The (100) surface of Au2Zn3 (space group Fdd2) (4.6 Å film) was studied in HSE (remark: doubtful), where its work function equals 4.48 eV.
Within r²SCAN, Heusler GaCo₂Nb is found to have a density of states within about 0.4 eV of the Fermi level of 0.254 states/eV per atom, a spin polarisation near the Fermi level of 76.22 % and a largest spin moment on one atom of 1.166 μB.
Within r²SCAN+rVV10, Ni6Zn2Ge (space group P-62m) is found to have a density of states within about 0.4 eV of the Fermi level of 0.835 states/eV per atom.
Hf substituting for Zr in Zr2AgSe4 (space group I41/amd) (1 in 8) was studied in GGA-PBEsol, where its substitution energy equals 0.17 eV.
A (110) slab of Ga₂MgCa (space group Fm-3m, No. 225) (7.3 Å slab) was studied in DFT-LDA, where its work function equals 3.52 eV.
Mn substituting for Hf (site 2 of 2) in Hf3TaRu4 (space group P4/mmm) (1 in 12) was studied in r²SCAN, where its lattice constant a equals 3.198 Å, its lattice constant c equals 12.82 Å, its mean distance from the doped site to its 8 nearest neighbours equals 2.793 Å and its change in volume per atom equals -0.947 %.
A (100) film of Ca2MgPt2 (about 9 Å thick, with Sr for the outermost Ca) was studied in HISS (remark: doubtful), where its density of states within about 0.2 eV of the Fermi level equals 0.405 states/eV per atom.
A (100) slab of ordered Sb₂Se₀.₅Te₂.₅ (space group Imm2, No. 44) (6.5 Å slab) was studied in PET-OMAD-S (machine-learned potential), where its surface energy equals 0.27 J/m².
Within r²SCAN+D3(BJ), a (100) slab of RhSrBaO₃ (space group C2/m, No. 12) (6.5 Å slab) is found to have a density of states within about 0.2 eV of the Fermi level of 0.376 states/eV per atom.
Zn-site In (site 3 of 3) in Zn₃S₂Se (space group Cmc2₁, No. 36) (doped with 8.33% indium) was studied in EV93, where its computed widest gap near the Fermi level equals 1.905 eV and its computed gap between filled and empty levels equals 0.000 eV.
Within HSE, Si-site Cr in TaSi₂ (space group P3₂12, No. 153) (1 out of 18) is found to have a density of states within about 0.4 eV of the Fermi level of 0.255 states/eV per atom, a spin polarisation near the Fermi level of 3.46 %, a net spin moment of the cell of 3.886 μB and a largest spin moment on one atom of 3.449 μB.
Within HSE, Al-site Cd in AlZnCuBa (space group R3m, No. 160) (1 out of 8) is found to have a substitution energy of 0.29 eV.